Computed values

strontium lutetium oxide [Pnma], conduction electrons | r2SCAN + spin-orbit coupling | Seebeck coefficient at 600 K and a carrier concentration of 1e+18 cm⁻³ -548 μV/K | Seebeck coefficient at 600 K and a carrier concentration of 1e+19 cm⁻³ -351 μV/K | Seebeck coefficient at 600 K and a carrier concentration of 1e+20 cm⁻³ -167 μV/K | Seebeck coefficient at 600 K and a carrier concentration of 1e+21 cm⁻³ -44 μV/K
Ti2NiRuSb2 [I-42d], p-type carriers | HSE06 + spin-orbit coupling | Seebeck coefficient at 600 K and a carrier concentration of 1e+18 cm⁻³ 673 μV/K | Seebeck coefficient at 600 K and a carrier concentration of 1e+19 cm⁻³ 490 μV/K | Seebeck coefficient at 600 K and a carrier concentration of 1e+20 cm⁻³ 300 μV/K | Seebeck coefficient at 600 K and a carrier concentration of 1e+21 cm⁻³ 142 μV/K
Sr2Sn3O8 [C2/m], p-type carriers | r2SCAN + spin-orbit coupling (remark: The holes are so heavy that they may hop rather than move in bands, which the calculation assumes) | Seebeck coefficient at 600 K and a carrier concentration of 1e+18 cm⁻³ 815 μV/K | Seebeck coefficient at 600 K and a carrier concentration of 1e+19 cm⁻³ 617 μV/K | Seebeck coefficient at 600 K and a carrier concentration of 1e+20 cm⁻³ 419 μV/K | Seebeck coefficient at 600 K and a carrier concentration of 1e+21 cm⁻³ 222 μV/K
Ge2TeS2 [Cc], conduction electrons | HSE06 + spin-orbit coupling | Seebeck coefficient at 600 K and a carrier concentration of 1e+18 cm⁻³ -677 μV/K | Seebeck coefficient at 600 K and a carrier concentration of 1e+19 cm⁻³ -479 μV/K | Seebeck coefficient at 600 K and a carrier concentration of 1e+20 cm⁻³ -285 μV/K | Seebeck coefficient at 600 K and a carrier concentration of 1e+21 cm⁻³ -111 μV/K
barium metatantalate [Pbam], conduction electrons | HSE06 + spin-orbit coupling | Seebeck coefficient at 600 K and a carrier concentration of 1e+18 cm⁻³ -673 μV/K | Seebeck coefficient at 600 K and a carrier concentration of 1e+19 cm⁻³ -475 μV/K | Seebeck coefficient at 600 K and a carrier concentration of 1e+20 cm⁻³ -279 μV/K | Seebeck coefficient at 600 K and a carrier concentration of 1e+21 cm⁻³ -112 μV/K
Ba3Al3P5 [R-3c], conduction electrons | r2SCAN + spin-orbit coupling | Seebeck coefficient at 600 K and a carrier concentration of 1e+18 cm⁻³ -676 μV/K | Seebeck coefficient at 600 K and a carrier concentration of 1e+19 cm⁻³ -478 μV/K | Seebeck coefficient at 600 K and a carrier concentration of 1e+20 cm⁻³ -280 μV/K | Seebeck coefficient at 600 K and a carrier concentration of 1e+21 cm⁻³ -91 μV/K
C2H5KN3O3PS2 [P-1], p-type carriers | HSE06 + spin-orbit coupling (remark: The holes are so heavy that they may hop rather than move in bands, which the calculation assumes) | Seebeck coefficient at 600 K and a carrier concentration of 1e+18 cm⁻³ 745 μV/K | Seebeck coefficient at 600 K and a carrier concentration of 1e+19 cm⁻³ 546 μV/K | Seebeck coefficient at 600 K and a carrier concentration of 1e+20 cm⁻³ 347 μV/K | Seebeck coefficient at 600 K and a carrier concentration of 1e+21 cm⁻³ 143 μV/K
Ba(BF4)(PF6) [P-62m], conduction electrons | HSE06 + spin-orbit coupling | Seebeck coefficient at 600 K and a carrier concentration of 1e+18 cm⁻³ -522 μV/K | Seebeck coefficient at 600 K and a carrier concentration of 1e+19 cm⁻³ -326 μV/K | Seebeck coefficient at 600 K and a carrier concentration of 1e+20 cm⁻³ -147 μV/K
AgNbTeO6 [P-31c], electrons | r2SCAN + spin-orbit coupling (remark: The undoped crystal's own electrons and holes change the coefficient by 10 μV/K or more up to 10¹⁹ per cm³ at 900 K, and the second set's often at heavier doping and lower temperature too. Those values hang on the gap, and on giving electrons and holes the same relaxation time. r2SCAN usually makes a gap too narrow. HSE06 gives these bands a gap of 1.99 eV) | Seebeck coefficient at 600 K and a carrier concentration of 1e+18 cm⁻³ -608 μV/K | Seebeck coefficient at 600 K and a carrier concentration of 1e+19 cm⁻³ -413 μV/K | Seebeck coefficient at 600 K and a carrier concentration of 1e+20 cm⁻³ -222 μV/K | Seebeck coefficient at 600 K and a carrier concentration of 1e+21 cm⁻³ -59 μV/K
monoclinic strontium chromate, p-type carriers | r2SCAN + spin-orbit coupling (remark: The holes are so heavy that they may hop rather than move in bands, which the calculation assumes) | Seebeck coefficient at 600 K and a carrier concentration of 1e+18 cm⁻³ 802 μV/K | Seebeck coefficient at 600 K and a carrier concentration of 1e+19 cm⁻³ 603 μV/K | Seebeck coefficient at 600 K and a carrier concentration of 1e+20 cm⁻³ 405 μV/K | Seebeck coefficient at 600 K and a carrier concentration of 1e+21 cm⁻³ 210 μV/K
2H delafossite silver indium oxide, p-type carriers | r2SCAN + spin-orbit coupling (remark: The undoped crystal's own electrons and holes change the coefficient by 10 μV/K or more up to 10¹⁸ per cm³ at 600 K and up to 10¹⁹ at 900 K, and the second set's often at heavier doping and lower temperature too. Those values, of which some even have their sign reversed, hang on the gap, and on giving electrons and holes the same relaxation time. r2SCAN usually makes a gap too narrow. HSE06 gives these bands a gap of 1.64 eV) | Seebeck coefficient at 600 K and a carrier concentration of 1e+18 cm⁻³ 690 μV/K | Seebeck coefficient at 600 K and a carrier concentration of 1e+19 cm⁻³ 629 μV/K | Seebeck coefficient at 600 K and a carrier concentration of 1e+20 cm⁻³ 432 μV/K | Seebeck coefficient at 600 K and a carrier concentration of 1e+21 cm⁻³ 231 μV/K
hexahydroborite (Ca[B(OH)4]2·2H2O), conduction electrons | r2SCAN + spin-orbit coupling | Seebeck coefficient at 600 K and a carrier concentration of 1e+18 cm⁻³ -506 μV/K | Seebeck coefficient at 600 K and a carrier concentration of 1e+19 cm⁻³ -310 μV/K | Seebeck coefficient at 600 K and a carrier concentration of 1e+20 cm⁻³ -133 μV/K